{"formula": "Na₄SnO₃", "sg": "Cc", "case": "-2.4% (100) biaxial strain", "xc": "MACE-MPA-0+D3(BJ) (machine-learned potential)", "volume per atom [Å^3/atom]": 15.9}
{"formula": "Ge₈Si₇C", "sg": "Cm", "xc": "PET-OMat-S (machine-learned potential)", "lowest zone-center optical phonon frequency (negative if imaginary) [1/cm]": 62.37}
{"formula": "ScTaIr₆B", "sg": "F4̄3m", "xc": "MACE-MPA-0 (machine-learned potential)", "ΔHf [eV atom⁻¹]": -0.71}
{"formula": "NaLiClBr", "sg": "R3m", "xc": "DFT-PBE", "remark": "without LO-TO splitting", "highest Γ-point phonon frequency [1/cm]": 289}